DFT results

- cubic IrAl (Pm3̄m, #221), tungsten substitutional on aluminum: DFT-PBEsol (remark: not checked against measurements) formation energy relative to the most stable W site in the extreme Ir-rich limit, where a native defect has zero formation energy 1.02 eV, formation energy relative to the most stable W site in the extreme Al-rich limit, where a native defect has zero formation energy 1.35 eV, ΔE_f relative to the most stable W site (midpoint chemical potentials) 1.19 eV
- an isolated pair of neutral He and I atoms, lowest electronic state found, the interaction energy over the bare nuclei's repulsion: scalar-relativistic r2SCAN (remark: not checked against measurements) screening function Φ(R = 0.8 Å) 0.0329, screening function Φ(R = 0.9 Å) 0.0238, screening function Φ(R = 1 Å) 0.0174, screening function Φ(R = 1.1 Å) 0.0130, screening function Φ(R = 1.2 Å) 0.00991, screening function Φ(R = 1.3 Å) 0.00761
- cubic Ni₂ScAl (Fm3̄m, #225), structure optimized with r2SCAN: r2SCAN + Boltzmann transport with a constant mean free path (remark: this method missed its lab check) apparent carrier density 1/(e·abs(⟨R_H⟩)) at 295 K 4.84 ×10²² cm⁻³, Hall mobility per nanometre of carrier mean free path (T = 295 K) 1.44 cm² V⁻¹ s⁻¹
- reaction Al(CH3CH(CH2)CH3)(CH3CH(CH3)O)* → Al(CH3CH(CH2)CH3)* + CH3CH(CH3)O* on Al-terminated γ-TiAl(110): harmonic transition-state theory on rev-vdW-DF2 (remark: this method missed its lab check on barriers) log10 k_f(200 °C) in s⁻¹ 6.2, log10 k_f(300 °C) in s⁻¹ 7.3, log10 k_f(400 °C) in s⁻¹ 8.0, base-10 logarithm of the per-site reverse rate constant in s⁻¹ at 300 °C and unit coverages 8.7
- dissociation of MnCl(CO)₅ into Mn(CO)₅ and Cl in the gas phase: ωB97M-V//ωB97X-D3(BJ) (remark: not checked against measurements; far from the other functionals) energy required to break the bond at T = 0 K 3.39 eV
- rutile-phase TiO₂ containing 4 F in place of O and 1 vacant Ti site per 16 formula units, lowest-energy configuration found, relaxed to zero stress, space group P1, parent rutile axes with a ≤ b: DFT-PBEsol (remark: the same calculation in PBEsol on the r2SCAN+rVV10 structure missed its lab check) aa component of the electronic dielectric tensor 6.39, high-frequency relative permittivity ε_∞ in the b direction 6.45, high-frequency relative permittivity parallel to the c axis 7.58
- free-standing Hf₀.₅Zr₀.₅O₂ slab (parent phase: monoclinic P21/c, orientation: (111), cation layers: 2), cations ordered in alternating Hf and Zr planes, 4 H₂O per surface, in-plane cell area 49 Å²: one-shot HSE06 on r2SCAN+rVV10 orbitals and geometries (remark: not checked against measurements; sensitive to the arrangement of H; the k-mesh can miss a band edge) electron affinity (E_vac − bulk E_C), higher-E_vac face 1.80 eV, electron affinity from the bulk CBM at the surface with the lower vacuum level 1.64 eV
- diamond cubic elemental silicon (Fd3̄m, #227), substitutional silver impurity, spin magnetic moments of 2 and 1 μB in charge states +1 and 0, respectively: hybrid DFT (HSE06) (remark: the spin is unsure; the carrier changes its orbital on the way; such barriers missed their lab check, and real ones can be far lower) Marcus electron-capture barrier, q = +1 1.70 eV, Marcus-theory energy barrier to hole capture, initial charge 0 0.11 eV